Vacancy-mediated vanadium diffusion in hexagonal Ti2AlC (space group P63/mmc, no. 194) (V substituting for Al together with an Al vacancy as the initial state, whose lowest-energy solute-vacancy complex places V on an Ti site) was studied in r²SCAN, where its transition-state vanadium magnetic moment equals 2.50 μB, its relaxation volume at the saddle point equals 1.3 Å3, its minimum V-Ti distance at the transition state equals 2.86 Å and its minimum V-Al distance at the transition state equals 3.00 Å.

Within r²SCAN, interstitial vanadium diffusion in tetragonal molybdenum disilicide (MoSi2) (space group I4/mmm, no. 139) is found to have a V magnetic moment in the lowest-energy configuration of 0 μB, a defect-induced volume change upon relaxation, lowest-energy state of 22.7 Å3, a minimum V-Si distance in the ground state of 2.29 Å and a minimum V-Mo distance in the ground state of 2.40 Å.